Simulation summary

We ran LAK with a full core hole on r2SCAN geometries on an O atom (neighbours In at 2.15 Å (which has 5 O), In at 2.15 Å (5 O), In at 2.18 Å (5 O), In at 2.41 Å (5 O)) in amorphous In₂O₃ (undefected host, quenched structure no. 2, broadening width 1 eV, energies corrected to reproduce the experimental peak in ZnO) (remark: not checked against measurements; a learned potential made the glass) and found that its O K-edge σ_abs at peak 1 of 3 is 1.21 Mb, its O K-edge XANES peak height (absolute cross section, 2nd of 3 peaks) is 0.63 Mb and its photoabsorption cross-section σ at the 3rd of 3 O K-edge peaks is 0.50 Mb. When an O atom (neighbours Ga at 1.88 Å (which has 4 O), In at 1.99 Å (4 O), Zn at 2.01 Å (4 O)) in low-density amorphous structure of InGaZnO₄ at 5.24 grams per cubic centimetre (undefected host, quenched structure no. 3, broadening width 1 eV, energies corrected to reproduce the experimental peak in ZnO) is calculated with r2SCAN with a full core hole (remark: not checked against measurements; a learned potential made the glass), the O K-edge σ_abs at peak 1 of 3 is 0.38 Mb, the O K-edge XANES peak height (absolute cross section, 2nd of 3 peaks) is 1.05 Mb and the photoabsorption cross-section σ at the 3rd of 3 O K-edge peaks is 0.49 Mb. We ran r2SCAN with a full core hole on an O atom (neighbours Ga at 1.88 Å (which has 4 O), Ga at 1.89 Å (4 O), Ga at 1.95 Å (5 O); 1.97 Å from the defect) at an O vacancy (charge +2; the missing O was bonded to 2 Ga; nearest metals Ga at 2.4 Å, Ga at 2.7 Å, Ga at 3.0 Å, Ga at 3.3 Å and Ga at 3.5 Å) in amorphous Ga₂O₃ (convolved with a 1 eV broadening function, energies calibrated on the observed peak of ZnO) (remark: not checked against measurements; a learned potential made the glass) and found that its O K-edge σ_abs at peak 1 of 4 is 1.67 Mb, its O K-edge XANES peak height (absolute cross section, 2nd of 4 peaks) is 0.63 Mb, its photoabsorption cross-section σ at the 3rd of 4 O K-edge peaks is 0.69 Mb and its peak absorption cross section σ_peak at the oxygen K edge (4th peak out of 4) is 0.67 Mb. We ran r2SCAN with half a core hole on an O atom (of a hydroxyl; neighbours In at 2.17 Å (which has 6 O), In at 2.24 Å (6 O), In at 2.28 Å (6 O); H at 0.988 Å; 0.99 Å from the defect) at interstitial H (charge +1; as a hydroxyl; nearest metals In at 2.3 Å, Ga at 2.6 Å, In at 2.6 Å, In at 2.7 Å and Ga at 2.9 Å) in non-crystalline In–Ga–Zn oxide with [In]:[Ga]:[Zn] = 2:2:1 (convolved with a 1 eV broadening function, energies calibrated on the observed peak of ZnO) (remark: not checked against measurements; a learned potential made the glass) and found that its O K-edge σ_abs at peak 1 of 3 is 0.72 Mb, its O K-edge XANES peak height (absolute cross section, 2nd of 3 peaks) is 1.40 Mb and its photoabsorption cross-section σ at the 3rd of 3 O K-edge peaks is 1.20 Mb.